Computed values

We ran DFT-r2SCAN on V4ZnC2S (P-6m2, #187) and found that its ε_2 at 0.5 eV excluding the intraband (Drude) term is 45, its ε_2 at 0.75 eV excluding the intraband (Drude) term is 49, its ε_2 at 1 eV excluding the intraband (Drude) term is 44, its ε_2 at 1.25 eV excluding the intraband (Drude) term is 33, its ε_2 at 1.5 eV excluding the intraband (Drude) term is 32 and its ε_2 at 2 eV excluding the intraband (Drude) term is 19. When LaY15O24 (C2, #5) is calculated with DFT-r2SCAN, the r²SCAN bandgap excluding SOC is 4.52 eV. When MnScIrO6 (P-31c, #163) is calculated with DFT-HSE06, the calculated bandgap E_g for a single spin orientation is 3.15 eV. We ran DFT-r2SCAN on FeNi2Pt (P4/mmm, #123) (remark: metallic, and in good metals electrons carry most of the heat) and found that its ratio of bulk to shear moduli (K/G) is 2.06, its longitudinal elastic wave velocity (v_l) is 5.39 km/s, its shear wave velocity is 2.93 km/s, its average elastic wave velocity v_m is 3.27 km/s, its Debye temperature (Θ_D) is 422 K and its κ_min is 1.2 W/(m K). We ran DFT-r2SCAN on KPuO2(CO3) (P63/mmc, #194) and found that its shear modulus is 29.0 GPa, its Young's modulus (Y) is 70.0 GPa, its Poisson's ratio σ is 0.21, its crystal density is 5.58 g/cm^3, its K is 27.9 GPa and its A_U is 2.3. We ran r²SCAN+U on KMnPO3F3 (P21/c, #14) and found that its 300 K effective density of valence-band states N_V is 1e+20 cm⁻³, its valence-band separation E_v1 − E_v2 within the VBM spin channel is 0.00 eV and its absolute energy difference between the majority- and minority-spin VBMs is 1.13 eV. When NiP4O12 (C2/c) is calculated with r²SCAN+U, the electron effective mass at 15° from the c axis is 8.3 m_e, the electron effective mass along the b axis is 19 m_e and the m_n* at 15° to the bc-plane normal is 35 m_e. We ran r²SCAN+rVV10 on BiPt4Te8 (R-3m, #166) and found that its L* value is 80, its a* value is -2, its b* is 3 and its CIELAB chroma C* is 3. We ran r²SCAN+rVV10 on KTi3Bi5 (P6/mmm, #191) and found that its mean Bader effective charge Q_B of K is 0.81 e, its mean Bader effective charge Q_B of Ti is 0.92 e and its mean Bader effective charge Q_B of Bi is -0.71 e. When La2Pt4Ga3Bi (P-4m2, #115) is calculated with DFT-r2SCAN, the ΔE_f is -0.96 eV atom⁻¹. We ran DFT-r2SCAN on Rb5Co2O4 (P-1) and found that its minimum Co–O interatomic distance is 1.75 Å and its minimum Rb–O interatomic distance is 2.82 Å. When Mn2(HPO3)F2 (Pnma) is calculated with r²SCAN+U, the electron effective mass along a is 1.0 m_e, the electron effective mass along the b axis is 1.1 m_e and the electron effective mass along the c axis is 3.2 m_e. When TaNb14Sb (P4/mmm) is calculated with DFT-r2SCAN, the ΔE_f is -0.05 eV atom⁻¹. When Zr3TiTe4 (Pmn21, #31) is calculated with DFT-r2SCAN, the minimum Ti–Te interatomic distance is 2.80 Å and the minimum Zr–Te interatomic distance is 2.87 Å. When Tl3Bi3PaTe8 (R-3m, #166) is calculated with r²SCAN+rVV10, the Pa spin moment magnitude (with SOC) is 0.76 μB. When K2NaNpO5 (Immm) is calculated with DFT-HSE06, the calculated electronic band gap is 3.06 eV. When Sr3Fe2CmO8 (Amm2, #38) is calculated with r²SCAN+U, the iron 3d occupation number per atom is 5.6, the occupied Fe 3d band centre relative to the VBM is -6.08 eV, the number of electrons in occupied 6d states per curium atom is 1.2, the occupied Cm 6d band center relative to the VBM is -2.81 eV, the number of electrons in occupied 5f states per curium atom is 7.1 and the occupied Cm 5f band center relative to the VBM is -1.62 eV. When Gd2Mn3Cu9P7 (P-6, #174) is calculated with DFT-r2SCAN, the minimum Cu–P interatomic distance is 2.34 Å, the minimum Mn–P interatomic distance is 2.48 Å and the minimum Gd–P interatomic distance is 2.90 Å. When Hf5Ga2Bi (I4/mcm, #140) is calculated with DFT-r2SCAN, the L* value is 73, the a* value is 2, the b* is 3 and the CIELAB chroma C* is 3. We ran DFT-r2SCAN on Ti4Ni4Ge7 (I4/mmm, #139) and found that its shear modulus is 86.5 GPa, its Young's modulus (Y) is 220 GPa, its Poisson's ratio σ is 0.27, its crystal density is 7.41 g/cm^3, its K is 160 GPa and its A_U is 0.07. When SrAuGa2Ge (Imm2, #44) is calculated with DFT-r2SCAN, the ε_2 at 0.5 eV excluding the intraband (Drude) term is 122, the ε_2 at 0.75 eV excluding the intraband (Drude) term is 62, the ε_2 at 1 eV excluding the intraband (Drude) term is 41, the ε_2 at 1.25 eV excluding the intraband (Drude) term is 25, the ε_2 at 1.5 eV excluding the intraband (Drude) term is 19 and the ε_2 at 2 eV excluding the intraband (Drude) term is 12. We ran DFT-r2SCAN on CrMnSb2 (P-3m1, #164) and found that its average interband ε₂ between 800 and 2500 nm is 22. We ran DFT-r2SCAN on WMnP2 (P63/mmc, #194) and found that its minimum Mn–P interatomic distance is 2.38 Å and its minimum W–P interatomic distance is 2.46 Å. When Ti2Rh3In2 (R-3m, #166) is calculated with DFT-r2SCAN, the C11 is 235 GPa, the C12 is 101 GPa, the C13 is 112 GPa, the C33 is 216 GPa, the C44 is 63.6 GPa and the C14 is 10.8 GPa. We ran DFT-r2SCAN on La3Ga2 (C2/c, #15) and found that its V_zz at the Ga nucleus is -3.06 ×10²¹ V/m², its Ga quadrupolar asymmetry parameter η_Q is 0.66, its magnitude of the Ga quadrupole coupling constant is 12.6 MHz and its highest NQR transition frequency for Ga is 6.76 MHz. We ran DFT-r2SCAN on RbPtOsO6 (Imma, #74) and found that its ΔE_f is -1.09 eV atom⁻¹. We ran DFT-r2SCAN on Ba3Fe2RhO9 (P-3m1) and found that its MFA critical temperature T_c is 925 K and its Weiss constant θ is -744 K. When La4SeS3 (Pm-3m, #221) is calculated with r²SCAN+rVV10, the occupied S 3p band center relative to the Fermi level is -4.60 eV. We ran DFT-r2SCAN on Ta3AsP6O24 (R3) and found that its electron effective mass m_n* (density of states) is 4.9 m_e, its effective density of states in the conduction band at room temperature is 2.7e+20 cm⁻³, its energy of the next conduction band above the lowest one is 0.00 eV, its m_h is 7.2 m_e, its effective hole mass for density of states calculations is 12 m_e and its 300 K effective density of valence-band states N_V is 1.1e+21 cm⁻³. When Sc3Zr2In3 (Immm) is calculated with DFT-r2SCAN, the Weiss constant θ is 1.6 K. When LaCr2C2 (Fddd) is calculated with DFT-r2SCAN, the occupied C 2p band center relative to the Fermi level is -3.54 eV. We ran r²SCAN+U on NiGeTaO6 (P42nm, #102) and found that its V_zz at the Ni nucleus is 7.88 ×10²¹ V/m², its Ni quadrupolar asymmetry parameter η_Q is 0.16, its magnitude of the Ni quadrupole coupling constant is 30.9 MHz, its highest NQR transition frequency for Ni is 15.5 MHz, its V_zz at the Ge nucleus is -3.54 ×10²¹ V/m² and its Ge quadrupolar asymmetry parameter η_Q is 0.94.